Calculated properties

SevenNet-0 (machine-learned potential) predicts that Ag5ZrMg4 [P4/mmm] (+1% equibiaxial strain in (110), other strain components zero) has an E_strained − E_unstrained of 1.670 meV atom⁻¹ and an average in-plane stress (tensile positive) of 1.374 GPa. LDA gives Rb2SbSeCl5 [I4mm] (applied [110]–[001] shear of +1.12%) an E_strained − E_unstrained of -0.384 meV atom⁻¹ and a shearing stress (τ) of 0.076 GPa. PBEsol gives V2RbCsN4 [F-43m] (-3.6% equibiaxial strain in (001), other strain components zero) an E_strained − E_unstrained of 37.19 meV atom⁻¹ and an average in-plane stress (tensile positive) of -10.15 GPa. GFN1-xTB (tight binding) predicts that Si4CSn3 [Pmm2] (under biaxial strain of +2% in the (001) plane) has an E_strained − E_unstrained of 5.281 meV atom⁻¹ and an average in-plane stress (tensile positive) of 2.052 GPa. CHGNet 0.3.0 (machine-learned potential) gives Ta2YLaO8 [P2] (applied [010]–[001] shear of +1.2%) an E_strained − E_unstrained of 0.256 meV atom⁻¹ and a shearing stress (τ) of 0.509 GPa. PBEsol gives Ti5Co2 [C2/c] (+2% uniaxial strain along [010]) an E_strained − E_unstrained of 1.608 meV atom⁻¹ and a uniaxial stress (+ tensile, − compressive) of 1.324 GPa. PET-OMat-S (machine-learned potential) gives La2Sb [I4/mmm] (+1.2% biaxial strain in the (001) plane) an E_strained − E_unstrained of 2.232 meV atom⁻¹ and an average in-plane stress (tensile positive) of 0.880 GPa. PET-OMAD-S (machine-learned potential) gives AuMo4GeC2 [P-6m2] (under uniaxial strain of -2.4% in the [11-20] direction) an E_strained − E_unstrained of 5.133 meV atom⁻¹ and a uniaxial stress (+ tensile, − compressive) of -4.965 GPa.